DFT results

| crystal | system | theory | remark | Gibbs energy barrier at 25 °C (largest rise from the reactants or any minimum reached first) [kJ/mol] | log10 of the Eyring rate per bond in s⁻¹ (25 °C, 1 mol/L of etchant) |
|---|---|---|---|---|---|
| aqueous cleavage of the Si-N bond of Si(SiH3)2(NH2)-NHSiH3 (a cluster model of silicon-rich nitride) by acid hydrolysis with H3O⁺ | 3 additional explicit H₂O, etchant at 1 mol L⁻¹, associative reaction path | LC-ωPBE-D3(BJ)/SMD//B3LYP-D4 | this method missed its lab check; ωB97M-V's Si-N barriers are far below those from measured etch rates | 28.1 | 7.9 |